First-principles data

Al₂B₂Sb₃P [P6̄m2, hexagonal] by DFT-LDA => enthalpy of formation 0.60 eV per atom
Hf2SSeTe2 [C2/m] by DFT (PBE) => enthalpy of formation -1.11 eV per atom
Sc₂ZnSiO₆ [P6̄m2, hexagonal] by MACE-MPA-0 (machine-learned potential) => enthalpy of formation -2.79 eV per atom
YScAlN₃ [C2/m, monoclinic] by PET-MAD-S 1.6 (machine-learned potential) => enthalpy of formation -1.72 eV per atom
Ge₄S₃Te [R3̄m, rhombohedral] by r2SCAN+rVV10 (remark: doubtful: it includes the strain energy of another functional's geometry) => enthalpy of formation -0.15 eV per atom
WMoS₆ [Cmmm, orthorhombic] by AM05 (remark: doubtful: it includes the strain energy of another functional's geometry) => enthalpy of formation -0.06 eV per atom
MgLuIn₃Tl₃ [P4̄m2, tetragonal] by DFT (PBEsol) => enthalpy of formation -0.13 eV per atom
Hf₂Zr₅N₇ [C2/m, monoclinic], C2/m chemical order, 48% hetero-pairs by DFT (PBE) => enthalpy of formation -1.95 eV per atom
SrSnSe₃ [P6₃/mmc, hexagonal] by PBE+D3(BJ) => enthalpy of formation -0.81 eV per atom
Sr₂CuTeO₆ [Fm3̄m, cubic] by MACE-MPA-0 (machine-learned potential) => enthalpy of formation -1.94 eV per atom
TiNbWN₃ [Pm, monoclinic] by r2SCAN meta-GGA => enthalpy of formation -1.25 eV per atom
V4C3N [Pm-3m] by r2SCAN meta-GGA (remark: doubtful: it includes the strain energy of another functional's geometry) => enthalpy of formation -0.69 eV per atom
MoReS2Se2 [P-6m2] by optB88-vdW => enthalpy of formation -0.58 eV per atom
WIn₂B₂ [Imm2, orthorhombic] by MACE-MPA-0 (machine-learned potential) => enthalpy of formation 0.51 eV per atom
SnReS4 [P2/m] by r2SCAN meta-GGA (remark: doubtful: it includes the strain energy of another functional's geometry) => enthalpy of formation -0.35 eV per atom
Hf₂MoNbN₄ [P6̄m2, hexagonal] by PET-MAD-S 1.6 (machine-learned potential) => enthalpy of formation -1.36 eV per atom
InGaBN₃ [Cm, monoclinic] by MACE-MPA-0 (machine-learned potential) => enthalpy of formation -0.18 eV per atom
MoAg [Pm3̄m, cubic] by PW91 (remark: doubtful: it includes the strain energy of another functional's geometry) => enthalpy of formation 0.97 eV per atom
WMoO₆ [P2₁/m, monoclinic], P21/m chemical order, 33% hetero-pairs by rev-vdW-DF2 => enthalpy of formation -2.15 eV per atom
GeSiCSn [R3m] by r2SCAN meta-GGA (remark: doubtful: it includes the strain energy of another functional's geometry) => enthalpy of formation 0.27 eV per atom
Y₃Sc₂InN₆ [Cm, monoclinic] by PET-MAD-S 1.6 (machine-learned potential) => enthalpy of formation -1.70 eV per atom
CdHgZn₃S₅ [R3m, rhombohedral] by DFT-LDA (remark: doubtful: it includes the strain energy of another functional's geometry) => enthalpy of formation -0.68 eV per atom
GeSi₂N₄ [P2₁/m, monoclinic] by DFT (PBE) => enthalpy of formation -0.72 eV per atom
SnGe [P3̄m1, trigonal] by DFT (PBEsol) => enthalpy of formation 0.12 eV per atom